Relaxed structures from a DFT study of interstitial C near the interface of SiO2 on Si3N4

They can include metastable forms and reference structures, such as a clean host or a free molecule. Learned potentials proposed many of the starting structures, and made any amorphous part.

A periodic cell (CH11N81O75Si97, charge +2), relaxed in r2SCAN:
265
Lattice="11.3 0 0 0 11.3 0 0.0291 0.0511 25.4063" pbc="T T T"
O 6.277 10.157 0.149
N 1.757 6.427 0.316
Si 6.865 8.647 0.264
Si 3.185 9.731 0.305
O 10.511 10.6 0.287
N 10.693 7.865 0.433
O 8.804 6.038 0.507
Si 9.62 2.275 0.671
N 4.166 8.385 0.84
O 11.089 2.944 0.887
O 4.944 5.978 0.893
N 1.647 9.245 0.86
Si 1.148 1.997 1.021
N 3.739 11.151 1.095
Si 6.032 4.829 1.198
N 8.304 3.132 1.291
Si 5.474 10.932 1.278
Si 3.441 3.816 1.36
Si 9.969 6.667 1.452
N 6.227 1.068 1.603
O 2.53 2.518 1.681
N 9.238 0.878 1.77
N 5.038 3.533 1.825
Si 10.599 11.127 1.849
Si 1.484 6.12 1.942
N 6.625 7.991 1.863
Si 7.749 1.609 2.039
N 11.144 5.516 1.998
N 0.644 0.888 2.199
N 2.657 4.952 2.347
Si 5.015 8.434 2.388
N 7.064 5.287 2.517
Si 1.273 9.184 2.554
Si 5.498 2.151 2.759
Si 8.01 3.892 2.808
N 10.951 9.778 2.836
N 5.184 10.076 2.808
Si 3.725 11.022 2.887
Si 7.383 6.943 2.978
N 9.132 7.126 2.972
H 10.231 9.074 2.959
N 1.448 7.535 3.063
N 7.076 2.531 3.412
Si 10.948 4.632 3.458
H 3.626 6.888 3.471
N 2.352 10.174 3.502
N 4.281 1.259 3.653
N 4.405 7.486 3.706
Si 0.675 1.698 3.811
N 0.835 3.433 3.755
N 9.453 3.876 3.753
Si 2.344 4.246 3.867
H 9.661 1.787 4.032
N 10.429 1.274 4.433
Si 9.663 6.743 4.594
N 6.827 7.324 4.64
N 2.412 5.678 4.744
N 11.155 5.998 4.663
Si 1.336 6.927 4.717
N 1.92 1.14 4.896
N 3.393 3.519 5.011
Si 3.489 1.855 5.114
Si 1.863 10.711 5.081
H 7.394 2.425 5.218
Si 5.219 7.171 5.18
N 8.483 5.553 5.261
Si 9.02 3.963 5.458
N 0.3 10.396 5.667
Si 10.258 0.301 5.768
N 9.257 7.794 5.901
N 8.04 2.682 5.976
Si 3.282 4.978 5.976
Si 7.787 6.86 6.008
N 4.847 5.654 6.051
N 1.827 7.708 6.215
N 3.053 10.148 6.229
H 10.905 4.912 6.335
N 8.898 10.689 6.297
H 5.535 10.645 6.427
N 10.206 4.237 6.639
N 5.035 8.246 6.579
N 4.158 1.527 6.686
Si 3.315 8.536 6.797
Si 9.284 9.103 6.94
Si 4.266 11.127 6.973
N 10.735 0.87 7.285
N 2.244 5.173 7.38
Si 0.352 10.646 7.37
Si 5.77 5.266 7.475
N 6.978 6.558 7.459
Si 7.436 2.485 7.57
N 6.037 3.541 7.661
Si 1.79 6.8 7.744
N 7.675 9.17 7.775
Si 7.958 10.909 7.77
N 6.772 0.87 7.931
Si 6.315 8.14 7.914
N 10.746 9.313 7.975
Si 4.643 2.543 8.094
N 1.613 0.211 8.158
N 0.541 3.174 8.296
Si 10.208 3.812 8.278
N 3.141 7.698 8.331
Si 0.505 1.491 8.416
N 8.894 2.729 8.525
Si 1.939 4.079 8.653
N 4.198 10.837 8.699
N 3.229 3.08 8.879
N 4.861 5.544 8.874
N 0.557 6.961 8.946
N 8.86 11.194 9.206
Si 5.638 0.368 9.255
Si 0.225 8.617 9.321
Si 2.585 10.974 9.448
Si 4.269 7.021 9.475
N 5.584 8.155 9.496
Si 9.374 1.493 9.631
N 10.179 4.894 9.592
H 5.207 4.974 9.64
N 5.07 1.86 9.71
N 1.694 9.541 9.875
N 11.071 1.286 9.977
H 9.329 4.886 10.138
N 1.678 4.832 10.18
Si 0.221 5.756 10.224
N 6.451 10.649 10.307
Si 3.55 2.305 10.433
N 2.394 1 10.676
Si 8.03 11.187 10.707
N 10.898 8.699 10.907
Si 5.841 9.151 10.882
N 8.413 1.591 11.021
H 8.779 7.08 11.049
N 3.827 6.503 11.054
Si 0.639 0.865 11.399
Si 2.902 5.023 11.379
Si 1.174 9.21 11.491
N 3.676 3.492 11.705
N 11.143 6.266 11.849
Si 9.952 7.563 11.791
O 7.027 8.744 11.943
N 4.439 9.195 11.933
N 8.698 10.75 12.24
Si 3.753 7.648 12.347
N 0.96 10.68 12.288
N 2.019 8.004 12.411
Si 9.078 1.161 12.527
N 10.776 1.591 12.606
O 2.197 5.403 12.799
O 5.634 4.767 12.896
Si 1.128 6.613 12.961
Si 7.43 9.936 13.025
N 6.086 11.068 13.049
Si 4.575 3.553 13.237
N 9.619 8.186 13.341
Si 4.599 10.266 13.349
H 10.198 8.995 13.548
O 5.46 2.259 13.56
O 3.255 11.163 13.551
O 8.069 1.609 13.733
N 4.66 7.059 13.756
Si 1.699 10.75 13.833
Si 6.028 5.975 13.905
O 7.473 6.772 13.895
Si 6.518 1.144 13.987
Si 0.136 1.885 14.14
O 1.308 2.984 14.079
O 0.821 6.883 14.535
Si 8.424 7.954 14.547
O 3.658 3.752 14.595
O 0.849 0.521 14.658
O 1.558 9.407 14.682
N 7.572 9.449 14.667
N 4.842 9.55 14.918
O 10.337 2.303 15.225
O 6.212 5.157 15.303
Si 4.523 7.915 15.26
Si 2.299 3.252 15.353
O 6.373 0.531 15.497
Si 1.54 8.01 15.481
Si 6.288 10.186 15.654
O 3.058 7.599 15.848
O 9.144 7.781 15.977
O 2.465 1.848 16.204
O 1.526 4.335 16.322
O 5.664 7.4 16.318
Si 6.362 5.966 16.696
Si 10.294 2.042 16.82
O 10.54 5.793 16.81
O 0.821 8.242 16.896
O 8.798 1.579 17.142
Si 9.334 6.78 17.231
O 0.123 0.99 17.27
Si 0.279 4.672 17.335
O 7.86 6.082 17.309
O 6.199 9.926 17.256
Si 1.729 0.901 17.359
O 1.984 10.575 17.477
O 10.642 3.392 17.611
O 5.5 5.14 17.739
Si 1.228 9.264 18.104
O 4.732 2.797 18.33
Si 8.008 1.786 18.526
O 7.318 3.25 18.587
Si 5.872 10.756 18.614
O 4.419 0.152 18.706
O 6.887 0.68 18.694
O 2.318 1.585 18.711
Si 5.842 3.915 18.717
O 9.695 7.487 18.661
O 11.101 9.709 18.743
O 0.841 5.134 18.766
Si 3.891 1.638 19.087
O 2.112 8.414 19.197
Si 9.999 8.825 19.543
O 9.085 1.489 19.696
O 8.578 9.549 19.802
O 6.046 9.836 19.947
O 5.785 4.628 20.165
O 3.855 6.543 20.178
Si 0.908 4.938 20.358
Si 2.535 7.465 20.458
O 4.053 2.079 20.636
O 1.987 3.777 20.664
O 1.36 6.406 20.902
Si 7.38 9.835 20.867
O 10.78 4.41 21.015
O 10.637 8.708 21.048
Si 4.862 5.607 21.058
Si 8.987 0.956 21.215
Si 3.261 3.199 21.48
O 7.676 11.325 21.498
O 10.256 11.337 21.596
O 2.905 8.428 21.723
O 9.022 2.396 22.017
O 4.071 4.518 21.975
O 5.76 6.575 21.97
O 7.271 8.727 22.055
Si 10.855 9.929 22.12
Si 10.229 3.452 22.206
O 1.129 10.248 22.367
O 2.788 2.375 22.773
O 0.119 2.605 22.866
Si 6.755 7.428 22.884
Si 2.196 9.183 22.95
O 7.995 6.438 23.314
O 10.126 9.434 23.478
Si 1.525 2.857 23.613
C 9.735 4.72 23.627
O 1.587 4.525 23.678
O 1.269 8.122 23.772
O 10.596 5.517 23.87
O 3.695 6.536 24.029
O 3.218 9.805 24.064
N 6.102 7.782 24.436
Si 8.166 5.448 24.591
Si 2.57 5.469 24.568
H 9.492 1.957 24.666
O 1.529 1.841 24.876
O 6.796 4.758 25.111
Si 9.953 9.275 25.066
O 3.401 4.234 25.221
Si 4.683 7.18 25.173
Si 1.051 7.961 25.356
O 8.431 8.929 25.366

A periodic cell (CH11N81O75Si97, charge +3, net moment 1 μB), relaxed in r2SCAN:
265
Lattice="11.3 0 0 0 11.3 0 0.0291 0.0511 25.4063" pbc="T T T"
O 8.382 9.03 0.015
O 6.139 10.194 0.066
Si 6.84 8.707 0.208
O 10.561 10.631 0.249
N 1.79 6.48 0.317
Si 3.129 9.675 0.266
O 8.992 5.878 0.368
N 10.666 7.891 0.376
Si 9.591 2.273 0.686
C 11.254 4.4 0.783
O 5.002 5.974 0.808
N 4.156 8.386 0.782
N 1.617 9.241 0.865
Si 2.077 1.275 1.005
Si 6.155 4.853 1.073
N 3.482 11.274 1.076
Si 5.412 11.009 1.21
N 8.225 3.084 1.255
O 10.799 3.307 1.281
Si 3.552 3.857 1.33
Si 9.938 6.702 1.36
N 6.212 1.085 1.584
N 9.289 0.903 1.778
O 2.847 2.459 1.766
N 5.152 3.583 1.76
N 6.62 8.031 1.813
Si 10.679 11.168 1.8
N 11.204 5.395 1.909
Si 1.615 6.173 1.94
N 0.787 0.902 2.093
Si 7.753 1.588 2.055
N 2.698 4.934 2.32
Si 5.004 8.422 2.325
N 7.146 5.321 2.424
Si 1.265 9.183 2.566
N 5.096 10.1 2.65
Si 5.519 2.195 2.751
Si 8.019 3.893 2.792
N 10.97 9.814 2.804
Si 7.391 6.971 2.936
N 9.171 7.135 2.877
N 1.43 7.522 3.048
H 10.218 9.152 2.964
Si 3.725 11.028 2.996
N 7.088 2.526 3.415
Si 10.97 4.563 3.525
H 3.622 6.928 3.487
N 2.361 10.143 3.525
N 4.35 1.246 3.683
Si 0.756 1.683 3.745
N 0.897 3.417 3.737
N 9.467 3.833 3.747
N 4.408 7.531 3.676
Si 2.396 4.237 3.854
H 9.785 1.897 4.05
N 10.501 1.241 4.334
Si 9.66 6.735 4.524
N 11.163 5.987 4.567
N 6.838 7.404 4.57
N 2.435 5.676 4.712
Si 1.35 6.911 4.727
N 1.979 1.127 4.851
N 3.445 3.526 4.992
Si 3.529 1.865 5.139
N 8.452 5.575 5.116
Si 1.877 10.707 5.113
H 7.417 2.439 5.215
Si 5.25 7.222 5.154
Si 9.004 4.023 5.469
Si 10.289 0.322 5.725
N 0.312 10.399 5.65
N 9.291 7.797 5.826
Si 7.798 6.874 5.927
N 8.062 2.705 5.967
Si 3.318 4.998 5.964
N 4.878 5.677 6.001
N 1.839 7.706 6.197
N 3.076 10.148 6.227
N 8.921 10.706 6.249
H 10.843 5.021 6.397
H 5.548 10.678 6.414
N 5.06 8.277 6.55
N 4.168 1.537 6.7
N 10.171 4.309 6.653
Si 3.348 8.532 6.796
Si 9.3 9.108 6.878
Si 4.281 11.134 6.982
N 10.751 0.897 7.243
N 2.268 5.177 7.355
Si 5.797 5.28 7.432
N 7.01 6.567 7.39
Si 0.343 10.661 7.361
Si 7.456 2.496 7.563
N 6.053 3.551 7.64
Si 1.809 6.803 7.743
N 7.7 9.174 7.717
Si 7.981 10.913 7.734
N 6.795 0.875 7.92
Si 6.339 8.145 7.872
N 10.744 9.318 7.945
N 1.619 0.219 8.133
Si 4.665 2.563 8.108
N 0.561 3.186 8.279
Si 10.223 3.824 8.269
N 3.156 7.7 8.317
Si 0.517 1.509 8.391
N 8.912 2.734 8.51
Si 1.954 4.087 8.642
N 4.208 10.843 8.698
N 4.893 5.556 8.833
N 3.25 3.097 8.884
N 0.557 6.965 8.921
N 8.875 11.198 9.181
Si 5.655 0.372 9.252
Si 0.219 8.62 9.299
Si 2.583 10.981 9.435
Si 4.295 7.024 9.454
N 5.617 8.155 9.463
Si 9.385 1.501 9.615
N 10.194 4.89 9.595
H 5.245 4.986 9.596
N 5.087 1.866 9.71
N 1.682 9.551 9.853
N 11.077 1.282 9.951
N 1.696 4.856 10.16
H 9.351 4.866 10.153
Si 0.231 5.762 10.213
N 6.476 10.644 10.283
Si 3.557 2.309 10.435
N 2.395 1.005 10.658
Si 8.05 11.185 10.697
N 10.894 8.696 10.888
Si 5.868 9.144 10.859
N 8.421 1.591 10.997
N 3.852 6.502 11.032
H 8.78 7.068 11.039
Si 0.637 0.875 11.386
Si 2.917 5.029 11.366
Si 1.172 9.213 11.471
N 3.656 3.485 11.715
N 11.155 6.278 11.835
Si 9.947 7.559 11.782
O 7.051 8.749 11.926
N 4.461 9.187 11.902
N 8.71 10.763 12.238
Si 3.762 7.649 12.325
N 0.953 10.686 12.264
N 2.029 8.015 12.391
Si 9.078 1.182 12.515
N 10.783 1.616 12.589
O 2.214 5.42 12.784
O 5.592 4.752 12.924
Si 1.139 6.622 12.949
Si 7.44 9.94 13.017
N 6.092 11.07 13.026
Si 4.526 3.546 13.272
N 9.603 8.178 13.332
Si 4.61 10.26 13.315
O 3.256 11.135 13.517
O 5.405 2.244 13.577
H 10.208 8.959 13.571
O 8.04 1.643 13.69
N 4.652 7.067 13.749
Si 1.696 10.754 13.811
Si 6.008 5.965 13.916
O 7.452 6.76 13.884
Si 6.502 1.153 13.967
Si 0.116 1.907 14.142
O 1.212 3.081 14.183
O 0.817 6.889 14.518
Si 8.408 7.936 14.539
O 0.895 0.566 14.617
O 3.604 3.751 14.627
O 1.51 9.421 14.668
N 7.56 9.441 14.661
N 4.85 9.551 14.893
O 10.255 2.199 15.201
O 6.184 5.163 15.321
Si 4.511 7.92 15.254
Si 2.252 3.283 15.433
O 6.379 0.535 15.476
Si 1.517 8.022 15.47
Si 6.284 10.197 15.653
O 3.041 7.63 15.831
O 9.125 7.75 15.965
O 2.431 1.856 16.24
O 5.638 7.409 16.323
O 1.525 4.346 16.468
Si 6.323 5.97 16.718
Si 10.239 1.981 16.802
O 10.513 5.777 16.851
O 0.804 8.236 16.889
O 0.086 0.945 17.249
O 8.749 1.52 17.152
Si 9.302 6.768 17.24
O 7.82 6.088 17.33
O 6.15 9.958 17.254
Si 1.691 0.888 17.375
Si 0.213 4.642 17.424
O 1.978 10.564 17.482
O 10.575 3.345 17.567
O 5.444 5.149 17.755
Si 1.221 9.249 18.102
O 4.655 2.804 18.393
Si 7.959 1.797 18.524
O 7.26 3.258 18.529
Si 5.823 10.776 18.623
O 4.366 0.161 18.75
O 6.832 0.702 18.723
O 2.246 1.571 18.741
Si 5.789 3.913 18.723
O 9.658 7.499 18.657
O 11.1 9.705 18.742
O 0.613 5.062 18.924
Si 3.813 1.637 19.138
O 2.095 8.379 19.192
Si 9.973 8.839 19.521
O 9.027 1.558 19.712
O 8.565 9.591 19.761
O 6.022 9.842 19.942
O 5.762 4.601 20.184
O 3.853 6.537 20.227
Si 0.771 4.94 20.52
Si 2.517 7.442 20.462
O 3.927 2.062 20.698
O 1.858 3.768 20.777
Si 7.372 9.859 20.834
O 1.339 6.414 20.952
O 10.596 8.719 21.037
Si 4.854 5.577 21.088
Si 8.967 0.998 21.219
O 10.697 4.507 21.338
Si 3.162 3.2 21.542
O 7.672 11.331 21.498
O 10.247 0.066 21.555
O 2.893 8.446 21.71
O 4.026 4.505 21.996
O 5.804 6.504 22.009
O 7.278 8.726 22.003
O 9.009 2.371 22.089
Si 10.816 9.956 22.076
O 1.091 10.266 22.353
Si 10.08 3.521 22.49
Si 6.825 7.417 22.839
O 2.7 2.413 22.875
Si 2.16 9.202 22.906
O 11.302 2.673 23.14
O 8.122 6.53 23.286
O 10.086 9.47 23.45
Si 1.46 2.939 23.731
O 9.321 4.307 23.714
O 1.541 4.62 23.655
O 1.256 8.138 23.757
O 3.692 6.555 23.996
O 3.161 9.853 24.05
Si 8.324 5.37 24.393
N 6.132 7.817 24.382
Si 2.562 5.498 24.538
H 9.861 1.915 24.726
O 1.549 1.925 25.039
O 6.907 4.81 25.002
Si 9.936 9.336 25.029
Si 4.725 7.181 25.095
O 3.37 4.241 25.198
Si 1.025 7.971 25.328

A periodic cell (CH11N81O75Si97, charge +3, net moment 1 μB), relaxed in r2SCAN:
265
Lattice="11.3 0 0 0 11.3 0 0.0291 0.0511 25.4063" pbc="T T T"
O 8.383 8.931 0.016
O 6.202 10.124 0.111
Si 6.839 8.638 0.243
N 1.47 6.217 0.293
Si 3.197 9.7 0.302
O 10.537 10.639 0.289
O 8.911 5.947 0.369
N 10.637 7.933 0.39
C 0.296 5.366 0.489
Si 9.616 2.271 0.668
O 4.973 5.897 0.793
N 4.117 8.308 0.867
N 1.657 9.183 0.88
Si 1.143 2.031 1.045
O 11.058 2.961 1.027
Si 6.131 4.79 1.065
N 3.726 11.131 1.082
N 8.274 3.106 1.259
Si 3.499 3.844 1.285
Si 5.467 10.925 1.265
Si 9.839 6.783 1.36
N 6.24 1.043 1.592
O 2.536 2.596 1.653
N 5.088 3.513 1.711
N 9.244 0.879 1.807
N 6.603 7.971 1.837
N 11.285 5.603 1.856
Si 10.608 11.156 1.861
Si 7.75 1.596 2.042
Si 1.715 6.301 2.076
N 0.686 0.881 2.199
N 2.76 5.012 2.32
N 7.097 5.285 2.43
Si 5.014 8.428 2.404
Si 1.281 9.252 2.589
Si 5.507 2.157 2.718
Si 8.019 3.888 2.777
N 10.956 9.794 2.83
N 5.184 10.071 2.794
N 9.126 7.127 2.895
Si 3.739 11.037 2.881
Si 7.35 6.923 2.965
H 10.233 9.105 2.998
N 1.513 7.621 3.134
N 7.071 2.543 3.393
Si 10.99 4.581 3.409
H 3.727 6.799 3.517
N 2.368 10.214 3.506
N 4.287 1.281 3.618
N 0.906 3.437 3.679
N 9.498 3.859 3.677
N 4.418 7.5 3.731
Si 0.716 1.687 3.816
Si 2.411 4.251 3.843
H 9.694 1.74 3.987
N 10.473 1.293 4.439
N 11.183 5.999 4.484
Si 9.665 6.712 4.526
N 6.85 7.354 4.61
N 2.427 5.677 4.726
Si 1.361 6.93 4.768
N 1.953 1.155 4.908
N 3.441 3.531 4.989
Si 3.529 1.864 5.112
N 8.484 5.538 5.127
Si 1.897 10.723 5.11
H 7.413 2.459 5.196
Si 5.264 7.203 5.2
Si 9.064 3.982 5.428
N 0.332 10.389 5.657
Si 10.289 0.3 5.767
N 9.313 7.757 5.847
N 8.077 2.7 5.942
Si 3.316 4.989 5.975
N 4.876 5.663 6.033
Si 7.822 6.826 5.953
N 1.841 7.7 6.239
N 3.091 10.135 6.221
H 10.972 4.893 6.34
N 8.93 10.668 6.259
H 5.569 10.66 6.401
N 10.246 4.241 6.606
N 5.076 8.263 6.587
N 4.19 1.527 6.675
Si 3.361 8.53 6.82
Si 9.317 9.076 6.895
Si 4.303 11.124 6.964
N 10.758 0.856 7.282
N 2.268 5.165 7.367
N 7.025 6.534 7.413
Si 0.37 10.633 7.369
Si 7.478 2.479 7.54
Si 5.806 5.253 7.453
N 6.072 3.529 7.635
N 7.722 9.143 7.739
Si 7.994 10.884 7.741
Si 1.824 6.79 7.773
N 6.816 0.857 7.912
Si 6.36 8.119 7.897
N 10.764 9.292 7.953
N 1.644 0.197 8.136
Si 4.681 2.541 8.095
Si 10.253 3.798 8.242
N 0.585 3.156 8.282
N 3.175 7.686 8.341
Si 0.54 1.48 8.403
N 8.935 2.717 8.488
Si 1.97 4.067 8.649
N 4.228 10.829 8.686
N 3.27 3.081 8.878
N 4.907 5.533 8.857
N 0.574 6.953 8.945
Si 5.672 0.357 9.245
N 8.889 11.18 9.184
Si 0.235 8.607 9.315
Si 2.607 10.966 9.438
Si 4.315 7.005 9.474
N 5.637 8.133 9.484
Si 9.402 1.486 9.604
N 10.213 4.871 9.567
H 5.256 4.962 9.621
N 5.105 1.849 9.703
N 1.699 9.539 9.864
N 11.093 1.264 9.957
H 9.348 4.872 10.092
N 1.706 4.833 10.167
Si 0.238 5.741 10.218
N 6.489 10.631 10.283
Si 3.58 2.297 10.432
N 2.416 0.994 10.658
Si 8.061 11.177 10.697
N 10.907 8.69 10.902
Si 5.878 9.135 10.871
N 8.435 1.584 10.986
N 3.861 6.49 11.048
H 8.791 7.064 11.04
Si 0.652 0.866 11.391
Si 2.925 5.016 11.372
Si 1.186 9.206 11.483
N 3.677 3.477 11.712
N 11.16 6.262 11.838
Si 9.957 7.55 11.789
O 7.061 8.744 11.939
N 4.468 9.182 11.911
N 8.719 10.761 12.239
Si 3.771 7.643 12.337
N 0.967 10.681 12.271
N 2.037 8.003 12.398
Si 9.088 1.18 12.508
N 10.793 1.609 12.588
O 2.217 5.404 12.788
O 5.607 4.753 12.936
Si 1.146 6.61 12.952
Si 7.448 9.942 13.022
N 6.1 11.071 13.026
Si 4.541 3.544 13.271
N 9.612 8.168 13.339
Si 4.617 10.261 13.322
O 3.266 11.144 13.52
O 5.419 2.244 13.581
H 10.215 8.953 13.572
O 8.051 1.643 13.683
N 4.655 7.064 13.764
Si 1.708 10.757 13.818
Si 6.011 5.965 13.935
O 7.456 6.759 13.912
Si 6.515 1.152 13.967
Si 0.121 1.905 14.139
O 1.221 3.077 14.168
O 0.829 6.885 14.522
Si 8.414 7.944 14.548
O 0.894 0.562 14.624
O 3.613 3.75 14.621
O 1.53 9.42 14.67
N 7.569 9.449 14.664
N 4.852 9.557 14.9
O 10.262 2.217 15.195
O 6.174 5.165 15.345
Si 4.515 7.928 15.264
Si 2.256 3.289 15.418
O 6.391 0.538 15.476
Si 1.526 8.022 15.472
Si 6.289 10.2 15.651
O 3.047 7.633 15.849
O 9.129 7.785 15.981
O 2.424 1.865 16.231
O 5.646 7.421 16.333
O 1.528 4.361 16.445
Si 6.333 5.985 16.731
Si 10.232 2.009 16.797
O 10.512 5.794 16.813
O 0.796 8.247 16.883
O 8.733 1.573 17.143
Si 9.312 6.786 17.238
O 0.07 0.965 17.251
O 7.835 6.1 17.329
O 6.158 9.964 17.255
Si 1.677 0.903 17.365
Si 0.214 4.667 17.392
O 1.958 10.58 17.48
O 10.584 3.369 17.561
O 5.471 5.184 17.798
Si 1.195 9.268 18.093
O 4.67 2.814 18.331
Si 7.96 1.808 18.532
O 7.264 3.272 18.598
Si 5.821 10.787 18.616
O 4.364 0.177 18.732
O 6.829 0.714 18.717
O 2.246 1.591 18.724
Si 5.785 3.921 18.738
O 9.678 7.495 18.667
O 11.071 9.722 18.73
O 0.605 5.12 18.886
Si 3.82 1.663 19.091
O 2.062 8.403 19.196
Si 9.967 8.845 19.529
O 9.045 1.513 19.692
O 8.543 9.559 19.782
O 6.005 9.855 19.939
O 5.683 4.576 20.217
O 3.804 6.541 20.208
Si 0.717 4.971 20.482
Si 2.474 7.456 20.455
O 3.94 2.137 20.639
O 1.805 3.794 20.73
Si 7.346 9.849 20.845
O 1.292 6.432 20.95
O 10.607 8.759 21.044
Si 4.79 5.589 21.091
Si 8.944 1.005 21.217
O 10.625 4.551 21.276
Si 3.113 3.223 21.483
O 7.664 11.32 21.5
O 10.241 0.105 21.598
O 2.864 8.431 21.718
O 8.9 2.421 22.025
O 3.923 4.548 22.019
O 5.718 6.515 22.029
O 7.219 8.72 22.018
Si 10.815 9.988 22.094
Si 9.993 3.554 22.419
O 1.089 10.255 22.419
O 2.634 2.378 22.767
Si 6.767 7.408 22.853
Si 2.172 9.185 22.939
O 11.219 2.652 22.968
O 8.063 6.506 23.265
O 10.072 9.493 23.461
Si 1.362 2.866 23.587
O 1.473 4.566 23.597
O 9.318 4.335 23.695
O 1.268 8.085 23.785
O 3.579 6.617 24.091
O 3.196 9.773 24.072
Si 2.562 5.409 24.407
Si 8.294 5.365 24.391
N 6.097 7.773 24.411
H 9.591 1.839 24.702
O 1.441 1.9 24.891
O 6.894 4.763 24.996
Si 9.902 9.374 25.035
O 3.358 4.226 25.138
Si 4.707 7.166 25.164
Si 0.969 8.021 25.34
